Computed values

| compound | symmetry | system | functional | theoretical minimum direct energy gap [eV] | observed |
|---|---|---|---|---|---|
| titanium tin sulfide Ti2Sn3S10 | P-3m1, no. 164 | at the lattice parameters of Hf2Sn3S10 | HSE06+D3(BJ) | 1.282 | - |
| titanium tin oxide TiSnO4 | I4_1/amd, no. 141 | - | HSE06 hybrid DFT | 4.599 | - |
| InGaP2O8 | C2, no. 5 | - | HSE06 hybrid DFT | 5.722 | - |
| Ba2CdB2O6 | C2/m, no. 12 | +1% strain applied along the [010] axis | evGW0@r2SCAN | 5.614 | - |
| Li2CaMgBr4Cl2 | P1, no. 1 | -2% strain applied along the [010] axis | r2SCAN meta-GGA | 5.493 | - |
| chalcopyrite ZnGeN2 | - | -1% equibiaxial strain in (001) | HSE06 hybrid DFT | 3.096 | unstrained ZnGeN2 (Pna21): band gap 3.2 eV |
| SrIn2I4 | C2/m | - | r2SCAN50 | 5.041 | - |
| rubidium potassium gold arsenide RbKAuAs | P2_1/m, no. 11 | -1.5% equibiaxial strain in (010) | optB88-vdW | 0.982 | - |